| crystal | symmetry | case | method | remark | result |
|---|---|---|---|---|---|
| NbSi3C4 | P3m1 | neutral Nb interstitial, 32-atom cell | PBEsol | - | DOS near E$_{F}$ (about ±0.4 eV) 0.215 states/eV per atom |
| B13C2 | R-3m | neutral C-on-B antisite (next to 5 B and 1 C), 30-atom cell, C-rich | rSCAN | doubtful: it includes the strain energy of another functional's geometry | formation enthalpy 0.04 eV |
| orthorhombic Pt$_{3}$NiCo$_{4}$B$_{4}$ | Amm2 | - | PBEsol | - | cell volume per atom 9.9 Å3/atom |
| In2AsSb | P3m1 | (11-20) surface, 4.4 Å film | PBEsol | - | ionization energy 5.15 eV |
| tetragonal SnSiO$_{4}$ | I4$_{1}$/amd | - | PBE | - | lattice parameter along the a axis 6.560 Å; lattice constant c 6.134 Å; crystallographic density D$_{x}$ 5.305 g cm⁻³; mean nearest-neighbour (NN) spacing 1.729 Å; minimum interatomic distance 1.655 Å |
| B2 TiZn | Pm-3m | Mo substituting for Ti, 1 in 16 | PBE | - | substitutional energy 1.20 eV |
| A-type yttria | - | neutral missing O atom ($\mathrm{v_{O}}$) (4-fold site), Y-rich limit, 30-atom supercell | MACE-MPA-0 (machine-learned potential) | - | formation enthalpy -0.04 eV |
| (001) scheelite-type NaO$_{4}$I surface | I4$_{1}$/a | film 8.5 angstroms in thickness | r²SCAN | - | mean nearest-neighbour (NN) spacing 1.889 Å; height difference between the highest and lowest nuclei in the film 7.931 Å; minimum interatomic distance 1.769 Å |